Calculated properties

ordered In₀.₂₅Al₀.₂₅Ga₀.₅As₀.₅P₀.₅ (space group Pm, No. 6) was studied in PBEsol, where its enthalpy of formation equals -0.3 eV/atom.
Within PBE, HfVTiN3 (space group P3m1) (on the lattice of HfZrTiN3) is found to have a density of states within about 0.2 eV of the Fermi energy of 0.556 states/eV per atom.
GeNb₆Pb (space group P6̄m2, No. 187) was studied in SevenNet-0 (machine-learned potential) (remark: without LO-TO splitting), where its highest-frequency Γ mode without LO–TO splitting equals 183 cm-1.
half-Heusler ScNiSb (space group F-43m) was studied in AM05, where its V/N equals 18 A^3/atom.
Within MACE-MPA-0 (machine-learned potential), hafnium(IV) silicate (HfSiO₄) (space group Fmmm, No. 69) (biaxially strained by +1.2% in the (100) plane) is found to have an E(ε) − E(0) of 2.569 meV/atom and an average in-plane stress (tensile positive) of 1.444 GPa.
Within PBEsol, Cd2SeTe (space group R-3m) (remark: doubtful) is found to have a V/N of 24 A^3/atom.
GeN₂OSi (space group Cc, No. 9) (biaxially strained by -3% in the (001) plane) was studied in LDA, where its hole conductivity effective mass (directional harmonic mean) equals 2.067 mₑ.
Within MACE-MPA-0 (machine-learned potential), half-Heusler lithium zinc phosphide is found to have a K0 of 70 GPa.
ordered Hf₀.₂₅Ti₀.₇₅N (space group Pm3̄m, No. 221) was studied in PBEsol, where its V/N equals 10 A^3/atom.
Within GFN1-xTB (tight binding), ordered In₀.₈Al₀.₂P₀.₆As₀.₄ (space group R3m, No. 160) (biaxially strained by -1.6% in the (0001) plane) is found to have an E(ε) − E(0) of 4.644 meV/atom and an average in-plane stress (tensile positive) of -1.846 GPa.
Ge2Al2Te5 (space group P-3m1) (at 2 GPa) was studied in SCAN (remark: doubtful), where its density of states within about 0.2 eV of the Fermi energy equals 0.125 states/eV per atom.
Within LDA, Cl₃In₄P₃ (space group Cm, No. 8) is found to have a density of states within about 0.2 eV of the Fermi energy of 0.153 states/eV per atom.
Within r2SCAN, ordered TiPtGe₀.₅Si₀.₅ (space group P4̄m2, No. 115) (biaxially strained by +1.5% in the (001) plane) is found to have a lowest ω_opt(Γ) (< 0 if imaginary) of 113.6 cm-1.
An ultrathin sheet of gallium monotelluride (GaTe) (+4% in-plane uniaxial strain perpendicular to the shortest lattice vector) was studied in HSE06@PBE, where its theoretical Eg equals 2.3 eV.
ordered Sn₀.₅Si₀.₅Ge₄C (space group Cm, No. 8) (biaxially strained by +0.8% in the (010) plane) was studied in PET-MAD-S 1.6 (machine-learned potential), where its V/N equals 20 A^3/atom.
Within RPBE, NaYO2 (space group I41/amd) is found to have a theoretical minimum direct band gap of 4.287 eV.
ordered CdSnAs₀.₅P₁.₅ (space group Cm, No. 8) was studied in r2SCAN+D3(BJ) (remark: doubtful: it includes the strain energy of another functional's geometry), where its enthalpy of formation equals -0.1 eV/atom.
Within r2SCAN, MoSe₄Ti (space group P6̄m2, No. 187) is found to have a density of states within about 0.2 eV of the Fermi energy of 0.169 states/eV per atom.
Within PBE+U, ordered Na₀.₅Li₀.₅CrO₂ (space group P2, No. 3) is found to have a unit-cell edge length a of 5.207 Å, a length of lattice vector b of 2.992 Å, a cell length c of 5.447 Å and an angle β between the conventional lattice vectors a and c of 108.7 degrees.
Co₂Ni₂Pt (space group R3̄m, No. 166) was studied in r2SCAN+rVV10, where its density of states within about 0.2 eV of the Fermi energy equals 1.027 states/eV per atom, its spin polarisation of the electronic states near the Fermi level equals -73.01 % and its maximum site-projected spin moment equals 1.965 Bohr magnetons.
N₃Sc₂Y (space group I4/mmm, No. 139) was studied in BLYP, where its lowest ω_opt(Γ) (< 0 if imaginary) equals -49.70 cm-1.
Within r2SCAN, F₁₁Hf₂NiTl (space group P1̄, No. 2) is found to have a maximum site-projected spin moment of 1.800 Bohr magnetons.
Within r2SCAN, ordered In₀.₇₅Ga₀.₂₅As₀.₅Sb₀.₅ (space group Cm, No. 8) (biaxially strained by -1.2% in the (010) plane) is found to have an E(ε) − E(0) of 2.783 meV/atom and an average in-plane stress (tensile positive) of -1.229 GPa.
ordered Hf₀.₅Ti₂.₅WC₄ (space group C2/m, No. 12) was studied in PBE, where its θD from the mean sound velocity equals 718.4 K.
Within PBE, GaSiZn₂ (space group Fm3̄m, No. 225) (external pressure of 12 GPa) (remark: doubtful: the k-mesh, or the interpolation on it, may be too coarse) is found to have a density of states within about 0.2 eV of the Fermi energy of 0.411 states/eV per atom and a Fermi velocity averaged over the Fermi surface of 11.22 10⁵ m/s.
Co3Ni3Cd2N2 (space group P-4m2) was studied in PET-OMat-S (machine-learned potential), where its VRH shear modulus G equals 75.34 GPa, its E_Hill equals 198.5 GPa and its relative energy vs. Pmmm ordering equals 2.657 meV/atom.
Fe2CoPt5Ni2 (space group P4mm) was studied in EAM (force field) (remark: without LO-TO splitting), where its highest-frequency Γ mode without LO–TO splitting equals 242 cm-1.
Pb3Ti2SnO9 (space group P4mm) (-0.8% biaxial strain in the (001) plane) was studied in r2SCAN, where its E(ε) − E(0) equals 0.305 meV/atom and its average in-plane stress (tensile positive) equals -0.571 GPa.
silicon(IV) oxide (SiO₂) (space group I4₁/amd, No. 141) was studied in PBE, where its E − E(I4̄2d) equals 242.4 meV/atom.
magnesium silicon nitride (MgSiN₂) (space group R3m, No. 160) was studied in AM05, where its lowest ω_opt(Γ) (< 0 if imaginary) equals 193.8 cm-1.
CuMgO₂ (space group P4mm, No. 99) was studied in r2SCAN+rVV10, where its density of states within about 0.2 eV of the Fermi energy equals 0.175 states/eV per atom and its Fermi velocity averaged over the Fermi surface equals 6.523 10⁵ m/s.
A15 V3Ga (space group Pm-3n) (+3.38% shear strain between [110] and [001]) was studied in PBEsol, where its mean nearest-neighbor separation equals 2.430 Å, its min. V–1NN distance equals 2.361 Å and its maximum distance from V to its first-shell neighbors equals 2.992 Å.